Compound; Symmetry; Case; Theory; Remark; Result
anatase titania; -; diffusion of interstitial P, charge state +5; HSE06; -; migration barrier (in all three dimensions) 2.49 eV
(121)-oriented olivine-type Mg2SiS4 surface; -; S-terminated, with 2 S beneath; r2SCAN; -; outer atoms move out from slab middle (S) -0.11 Å
(10-11)-oriented rhombohedral copper germanate surface; #148; Cu-terminated, with 2 O beneath, from the bulk band edges; r2SCAN; -; electron affinity 4.88 eV
Ba2SmNbO6; Fm-3m; (111) surface, ending in half a plane of Sm over Ba, from the bulk band edges; r2SCAN; 4f levels left out; ionization potential 3.19 eV
(103)-oriented tetragonal Au2NpSi2 surface; #139; Au-terminated, with Si beneath; r2SCAN; -; outer atoms move out from slab middle (Au) -0.32 Å
orthorhombic In2IrLa; #63; chromium dissolved at low concentration; r2SCAN; it replaces In; "heat of solution at saturation 0.46 eV; change of volume -4.7 Å³ per solute atom; solute moment 3.6 μB"
monoclinic WV2O8; #8; H at an interstitial site, defect formation energy minimized over growth conditions; r2SCAN with HSE06 band edges; further charges may be stable; formation energy with Fermi level in mid gap -0.93 eV
monoclinic WAlO4; #12; H at an interstitial site, defect formation energy minimized over growth conditions; r2SCAN with HSE06 band edges; further charges may be stable; "formation energy with Fermi level at valence band top (charge +1) -0.60 eV; formation energy with Fermi level at valence band top (charge 0) 0.99 eV"
orthorhombic Hf3O3N2; #63; C at the N position; r2SCAN with HSE06 band edges; -; "transition level above valence band (0/-1) 1.41 eV; transition level below conduction band (0/-1) 3.17 eV"
Sb2Se3; C2/m; neutral Sb vacancy, site 4i at 0.11 0 0.45, Sb-rich; r2SCAN+rVV10; -; unrelaxed formation energy 2.80 eV
orthorhombic barium orthosilicate; -; F at the O position, Wyckoff position 4c at (0.19, 0.25, 0.43); r2SCAN with HSE06 band edges; -; "zero phonon line (hole capture at charge -1) 4.64 eV; relaxation energy (hole capture at charge -1) 1.31 eV; mean phonon energy (hole capture at charge -1) 70 meV; lower bound on the Huang Rhys factor (hole capture at charge -1) 18.6; classical barrier to nonradiative capture (hole capture at charge -1) 2.12 eV; emission peak if radiative (hole capture at charge -1) 3.33 eV"
(123)-oriented orthorhombic In6Sc5Y surface; #71; In6Sc5Y-terminated, with In6Sc5Y beneath; r2SCAN; -; surface energy 1.06 J/m2
(001)-oriented monoclinic NpAsSe surface; #11; Se-terminated, with Np beneath; r2SCAN; -; moment within spheres of topmost atoms (Np) 3.71 μB
topaz-type Al2GeO4F2; -; Sm at the Al position; r2SCAN with HSE06 band edges; -; emission width at 300 K (electron capture at charge +1) 0.84 eV
(001)-oriented monoclinic CuCaBaO3 surface; #12; Ba-terminated, with O beneath; r2SCAN; The ionisation energy lies outside the usual range, so it may be wrong; moment within spheres of topmost atoms (Cu) 0.49 μB
KHfS2F; P21/m; K vacancy; r2SCAN with HSE06 band edges; further charges may be stable; "unpaired electrons (charge 0) 1; unpaired electrons (charge -1) 0.00"
hexagonal silicon pyrophosphate; #176; vanadium at the Si position; r2SCAN with HSE06 band edges; -; "unpaired electrons (charge +1) 0.00; unpaired electrons (charge 0) 1; unpaired electrons (charge -1) 2; unpaired electrons (charge -2) 3"
(100)-oriented tetragonal TiErGe surface; #129; TiErGe-terminated, with TiErGe beneath; r2SCAN; -; tensile surface stress averaged over directions 1.4 N/m
(110)-oriented tetragonal MnSr2Te2F2 surface; #115; Sr2Te2-terminated, with MnF2 beneath and, on the other side, MnF2-terminated, with Sr2Te2 beneath; r2SCAN; -; "mean surface energy 0.59 J/m²; filled surface states above valence top 0.18 eV; empty surface states below conduction bottom 0.21 eV; mean tensile surface stress averaged over directions 0.0 N/m"
tetragonal Sr3GeO5; #130; Ge self-interstitial; HSE06; -; "transition level above valence band (-1/-2) 3.99 eV; transition level below conduction band (-1/-2) 0.63 eV"
(010)-oriented orthorhombic V2Nb4Si5 surface; #72; terminated by half a layer of Si, with NbSi beneath; r2SCAN; -; tensile surface stress averaged over directions 5.1 N/m
YSc5N6; C2/m; S on N's site, site 4i at 0.26 0 0.74; r2SCAN with HSE06 band edges; further charges may be stable; "transition level above valence band (+1/0) 0.95 eV; transition level below conduction band (+1/0) 0.00 eV"
hexagonal lanthana; -; F at the O position paired with a La vacancy; PBE0; F_O–v_La can rearrange into a lower defect; "transition level above valence band (-2/-3) 5.63 eV; transition level above valence band (-3/-4) 5.66 eV"
(111)-oriented beta-rubidium oxalate surface; -; O-terminated, with Rb beneath; r2SCAN; -; surface energy 0.23 J/m2